First-principles data

crystal	system	method	remark	result
gas-phase fragmentation of the TiH2F2⁻ anion to H⁻ and neutral TiHF2	-	ωB97M-V//ωB97X-D3(BJ)	not checked against measurements	dissociation energy D_0 3.40 eV
gaseous HfCpCl3	name: trichloro(cyclopentadienyl)hafnium	binary-encounter-Bethe (BEB) theory on Hartree-Fock orbitals with an ωB97M-V threshold	not checked against measurements; Hartree-Fock's electronic state may differ from DFT's	maximum total electron ionization cross section σ_max 22.6 Å²; electron energy at the peak of the ionisation cross section 74 eV
SiOCH, modeled as methylated amorphous SiO2 with 2.8 Si-CH3 and 1.4 OH per nm²	reaction O-H* + RuCpEt(CO)2 → O-Ru(C5H5)(CO)2* + C2H6 (RuCpEt(CO)2 = dicarbonyl(cyclopentadienyl)(ethyl)ruthenium) at a full inhibitor layer of acetic acid (bound by AcOH + OH* → C2H3O2* + H2O; 0.7 per nm²), A = 1.45 nm² per cell	HSE06-D3(BJ)//r2SCAN+rVV10	not checked against measurements; one patch of a glass that a learned potential made; the slab may have a lower form	ETS relative to the separated reactants 1.72 eV; transition-state energy relative to the adsorbed state 2.39 eV; TS energy on the inhibited surface relative to that on the uninhibited surface, each at its best site 0.93 eV; ΔEr for forming the adsorbed products from the non-interacting reactants -0.19 eV; reaction energy including product desorption, relative to the separated reactants 0.10 eV
monoclinic zirconium oxide	W_{Zr} defect, total magnetic moment 1 μB for q = +1 and 2 μB for q = 0	HSE06	the host also self-traps holes; such values missed their lab check	FWHM at 0 K of the luminescence from hole capture by a centre of charge 0 0.54 eV
a-Si3N4 surface bearing 4.3 NH2 groups and 4.3 NH groups per nm²	HfCl4 adsorbed on a full inhibitor layer of 1,2-ethanedithiol (bound by ethanedithiol + NH2* → C2H5S2* + NH3; 3.4 per nm²), less one molecule per cell,, A = 1.16 nm² per cell	transition-state theory on optB88-vdW//r2SCAN+rVV10	not checked against measurements; one patch of a glass that a learned potential made; the reference layer relaxed to a lower form; the slab has a lower form; with estimated vibrations	Arrhenius activation energy Ea,des for desorption of the intact molecule, T = 250 °C 1.18 eV; decadic logarithm of the molecular desorption rate constant in s⁻¹ at 150 °C 3.4; decadic logarithm of the molecular desorption rate constant in s⁻¹ at 250 °C 6.1; decadic logarithm of the molecular desorption rate constant in s⁻¹ at 350 °C 7.9
gaseous N,N'-diisopropylacetamidine (HiPr-amd)	N atom (bonded to H and 2 C), gas phase, single molecule	r2SCAN ΔSCF on r2SCAN+rVV10 geometries	-	N 1s BE (vs. E_vac, one-point calibration to experiment) 404.71 eV; N 1s chemical shift referenced to the nitrogen atom bonded to 3 H in the free NH3 molecule -0.81 eV; N 1s initial-state shift vs. N bound to 3 H in NH3(g) 0.84 eV; screening contribution to the N 1s binding energy shift with respect to N bound to 3 H atoms in gaseous NH3 -1.65 eV
Nb2O5 in non-crystalline form	one He atom, deepest energy well in a single cell, centered 2.95 Å from the closest atom of the undisturbed matrix, with a closest contact of 2.95 Å between He and O	r2SCAN+rVV10	not checked against measurements; a learned potential made the glass	solution energy (relative to the free gas, negative if bound) -0.04 eV; zero-point energy correction to the solution energy 0.02 eV
fluorinated MgO(111), with 13.1 bridging F per nm²	surface F atom (bonded to 3 Mg, and to Al of the adsorbate; 0.2 Å above the adsorbate-free surface's top heavy atom) beside intact adsorbed AlCl3, coverage 1.09 per nm²	PBEsol ΔSCF on r2SCAN+rVV10 geometries	its lab check passed, but had no case like this	BE(F 1s) relative to E_vac of the surface prior to adsorption (single-line experimental calibration) 692.88 eV
thermal (plasma-free) ALD of Mo on Mo(321), MoF6 + Al(CH3)3 chemistry	doses: 10 Pa for 2 s then 100 Pa for 10 s, with 5 s purges	a mean-field microkinetic model on RPBE//rev-vdW-DF2 (worse than guessing on published processes)	this model missed its lab check; every site acts as a step edge in the model; saturation is unsure, as dense layers rebuild the surface; no growth of Mo, with solid C favoured; that may be false, as this functional puts deposition too far uphill; not yet steady	net Mo atom uptake per ALD cycle at 300 °C 0.00 atoms/nm²
amorphous HfO2 with 6.7 OH per 100 Å² of surface	HfCl4 adsorbed on a full inhibitor layer of butanethiol (bound by BuSH + OH* → C4H9S* + H2O; 3.3 per nm²), less one molecule per cell,, A = 1.19 nm² per cell	transition-state theory on optB88-vdW//r2SCAN+rVV10	not checked against measurements; one patch of a glass that a learned potential made; with estimated vibrations	Arrhenius activation energy Ea,des for desorption of the intact molecule, T = 250 °C 1.70 eV; decadic logarithm of the molecular desorption rate constant in s⁻¹ at 150 °C -3.2; decadic logarithm of the molecular desorption rate constant in s⁻¹ at 250 °C 0.7; decadic logarithm of the molecular desorption rate constant in s⁻¹ at 350 °C 3.3
Mg-Hf codoped zincblende Al0.67Sc0.33N with 8.33% and 8.33% of the cations replaced, respectively	fully relaxed, single Al24Sc16Hf4Mg4N48 SQS	LDA	not checked against measurements	a lattice parameter 4.568 angstrom
hcp titanium	Ti-vacancy-assisted migration of Ti-site Ga, path: the lowest for long-range travel within one plane	PBEsol	a rival form or path lies close; this method missed its lab check	ΔVm (> 0 if the migration barrier rises under compression) 2.1 Å^3; dE_m/dε for in-plane biaxial strain, (001) plane (ε > 0 in tension) -74 meV/%; minimum strain derivative of the migration barrier over orientations, uniaxial stress along [100] (tensile strain positive) -65 meV/%; maximum strain derivative of the migration barrier over orientations, uniaxial stress along [100] (tensile strain positive) 66 meV/%
reduced-density amorphous InGaZnO4 (ρ = 5.24 g cm⁻³)	Ga atom (bonded to 4 O; 2.42 Å from the defect) at interstitial H (charge +1; as a hydroxyl; nearest metals Ga at 2.4 Å, Ga at 2.5 Å, Zn at 2.9 Å, Zn at 3.1 Å and Ga at 3.2 Å)	r2SCAN	not checked against measurements; a learned potential made the glass; without the cell's charged background, about 0.2 eV higher per unit of positive charge; with the core hole its sign may differ	Ga 1s XPS binding energy shift (initial-state approximation) referenced to the mean of all Ga sites in the defect-free film 0.09 eV; change in the atom's initial-state Ga 1s binding energy on introducing the defect 0.24 eV
amorphous Al2O3 with 7.2 OH per 100 Å² of surface	reaction O-H* + acetone → O-(acetone·H)*, A = 1.11 nm² per cell	r2SCAN+rVV10	one patch of a glass that a learned potential made; the slab has a lower form	Bader net atomic charge of the reacting C at the saddle point 0.97 e
β-ZrF4(-111) surface	reaction Zr(acac)2* + 2 F* → Zr vacancy + ZrF2(acac)2(g) at a top Zr atom (originally bonded to 6 F), surface area of 1.80 nm² per cell	HSE06-D3(BJ)//r2SCAN+rVV10	not checked against measurements	desorption energy (E_des) of the etch product 2.46 eV
a single Ru adatom on one layer of pseudomorphic Ir on Cu(111)	-	r2SCAN+rVV10	functionals disagree on its spin; the added element's arrangement is assumed	nearest Ir neighbor distance in the transition-state geometry of the most favorable hop 2.41 angstrom; saddle-point height over the outermost atom of the clean surface, lowest-energy hopping path 2.13 angstrom; Bader charge in the transition state (TS) of the easiest hop 0.35 e; magnitude of the Hirshfeld atomic spin population N↑ − N↓ of the adatom at the easiest hop's saddle point 1.80 μ_B